β-Ga2O3 (C2/m), Be_Ga, tetrahedral Ga site, charge -1, no free-carrier scattering, 1e20 defects/cm³, averaged over directions by HSE06 (partly with r²SCAN force constants) + T-matrix and Boltzmann transport (remark: the same calculation in r2SCAN missed its lab check on dopants that give free carriers; the change in the bonds probably reaches beyond the atoms calculated) -> lattice thermal conductivity at 300 K (with only the defect's mass change) 15.6 W/(m K)